When the GaIn2P2Sb(100) surface (I-4m2, tetragonal) (10.5 Å thick film) is calculated with HSE, the theoretical lowest direct bandgap is 1.106 eV.
We ran rVV10 on a free-standing 2D crystal of Sb6S2Se2Te5 (C2/m, monoclinic) (2 monolayers) and found that its theoretical lowest direct bandgap is 0.501 eV.
When a free-standing 2D crystal of In2AlSe3 (P1, triclinic) (layer count 1) is calculated with HSE06+D3, the theoretical lowest direct bandgap is 2.911 eV.
When the strontium trisulfide(010) surface (Aea2, orthorhombic) (16.1 Å thick film) is calculated with HSE, the theoretical lowest direct bandgap is 2.274 eV.